1. IrPt$_{2}$Zn$_{8}$ in Immm, no. 71: DFT (r2SCAN) unscreened plasma energy of the conduction electrons 5.45 eV, lowest bare plasma energy over all polarisations 3.82 eV, lowest volume plasmon energy E$_{p}$ 14.03 eV, LSPR quality factor −ε′/ε″ (λ = 633 nm) 0.21, solar absorptance of an opaque sample 38 %, daylight transmittance of a 10 nm film 27 %
2. Ni12GaSb3 in P4/mmm: DFT (r2SCAN) unscreened plasma energy of the conduction electrons 2.72 eV, lowest bare plasma energy over all polarisations 2.18 eV, lowest volume plasmon energy E$_{p}$ 17.09 eV, LSPR quality factor −ε′/ε″ (λ = 633 nm) 0.55, solar absorptance of an opaque sample 38 %, daylight transmittance of a 10 nm film 26 %
3. Y3Ag2Zn4 in C2/m: DFT (r2SCAN) unscreened plasma energy of the conduction electrons 4.46 eV, lowest bare plasma energy over all polarisations 4.25 eV, lowest volume plasmon energy E$_{p}$ 12.43 eV, LSPR quality factor −ε′/ε″ (λ = 633 nm) 1.1, solar absorptance of an opaque sample 32 %, daylight transmittance of a 10 nm film 47 %
4. In$_{6}$Ga$_{8}$Sn in R$\bar{3}$, no. 148: DFT (r2SCAN) unscreened plasma energy of the conduction electrons 7.12 eV, lowest bare plasma energy over all polarisations 6.89 eV, lowest volume plasmon energy E$_{p}$ 12.38 eV, LSPR quality factor −ε′/ε″ (λ = 633 nm) 1.2, solar absorptance of an opaque sample 20 %, daylight transmittance of a 10 nm film 15 %
5. Nb$_{2}$GeSiSb$_{2}$ in P$\bar{4}$m2, no. 115: DFT (r2SCAN) unscreened plasma energy of the conduction electrons 2.30 eV, lowest bare plasma energy over all polarisations 2.20 eV, lowest volume plasmon energy E$_{p}$ 18.98 eV, solar absorptance of an opaque sample 52 %, daylight transmittance of a 10 nm film 19 %, spectral width of the indefinite-permittivity range 0.00 eV
6. Ni2Cu7Zn3 in I4/mmm: DFT (r2SCAN) unscreened plasma energy of the conduction electrons 6.82 eV, lowest bare plasma energy over all polarisations 6.37 eV, lowest volume plasmon energy E$_{p}$ 10.77 eV, LSPR quality factor −ε′/ε″ (λ = 633 nm) 0.94, solar absorptance of an opaque sample 25 %, daylight transmittance of a 10 nm film 31 %
7. Zr$_{2}$NbZn in P4/mmm, no. 123: DFT (r2SCAN) unscreened plasma energy of the conduction electrons 5.13 eV, lowest bare plasma energy over all polarisations 4.08 eV, lowest volume plasmon energy E$_{p}$ 16.85 eV, solar absorptance of an opaque sample 38 %, daylight transmittance of a 10 nm film 23 %, spectral width of the indefinite-permittivity range 0.00 eV
8. BaRh$_{6}$Si$_{4}$ in P$\bar{6}$m2, no. 187: DFT (r2SCAN) unscreened plasma energy of the conduction electrons 3.09 eV, lowest bare plasma energy over all polarisations 2.97 eV, lowest volume plasmon energy E$_{p}$ 20.47 eV, solar absorptance of an opaque sample 45 %, daylight transmittance of a 10 nm film 20 %, spectral width of the indefinite-permittivity range 0.00 eV